crystal	symmetry	functional	remark	result
MgRhCu	Imma	r²SCAN	-	small-sphere absorption in water over the 400–700 nm range 18 μm²/μm³; small-sphere absorption in water over the 700–1350 nm range 4.6 μm²/μm³
Sc5GeSe5	C2/m	r²SCAN	metallic, and in good metals electrons carry most of the heat	electronic heat conductivity λ_e at room temperature by the Wiedemann–Franz–Lorenz law 26 W m⁻¹ K⁻¹; bulk/shear modulus ratio 1.45; compressional wave velocity 5.44 km s⁻¹; speed of sound (transverse waves) 3.26 km s⁻¹; average speed of sound 3.60 km s⁻¹; Debye temperature (Θ_D) 382 K; minimum lattice thermal conductivity κ_min 0.84 W m⁻¹ K⁻¹
tetragonal LaTi₂Rh₂	I4/mmm, No. 139	r²SCAN	-	unsigned quadrupole coupling constant (QCC) of Ti 24.7 MHz; highest nuclear quadrupole resonance frequency of titanium 5.30 MHz; principal component of the electric field gradient at the rhodium site -9.99 ×10²¹ V/m²; EFG asymmetry (Rh) 0.00
monoclinic MnHCl₄	C2/c, No. 15	r2SCAN+U+rVV10	-	electron effective mass along [101] 1.1 m_0; effective electron mass at 4° to the [101̄] direction 12 m_0
rhombohedral Y₈GeBi₃Te₄	R3̄m, No. 166	r2SCAN+rVV10	-	CIE 1976 lightness 66; CIE a* -2; b* 3; CIELAB chroma C* 4
triclinic Ag₄Br₅Cl₂	P1̄, No. 2	r2SCAN+rVV10	-	V/N 27.0 Å³/atom
orthorhombic Ba₂Zn₅Ge₃	Ibam, No. 72	r²SCAN	-	small-sphere absorption in water over the 400–700 nm range 13 μm²/μm³; small-sphere absorption in water over the 700–1350 nm range 6.4 μm²/μm³
Sr2CaPd4Sn3	P-4m2	r²SCAN	-	nearest-neighbour Pd–Sn distance 2.64 angstrom; nearest-neighbour Ca–Pd distance 2.82 angstrom; nearest-neighbour Sr–Pd distance 3.46 angstrom
cubic PbVO₃	-	r2SCAN+U	-	ε_1 at 633 nm 7.4; Im(ε) at 633 nm 1.6
cubic Li₁₅Ge₄	I4̄3d, No. 220	r²SCAN	-	nearest-neighbour Li–Ge distance 2.63 angstrom; Li–Li nearest-neighbor distance 2.68 angstrom
Mg3TeSe2	Cc	r2SCAN+rVV10	-	second-order elastic constant C44 13.7 GPa; second-order elastic constant C55 13.5 GPa; second-order elastic constant C66 18.4 GPa; second-order elastic constant C15 6.9 GPa; second-order elastic constant C25 -6.7 GPa; second-order elastic constant C35 0.0 GPa
O3-nickel dioxide	-	r2SCAN+U+rVV10 shifted to the HSE06 gap	-	index of refraction at 589 nm for light polarized perpendicular to the c-axis 3.54; real part of the refractive index for E ∥ c at 589 nm 2.73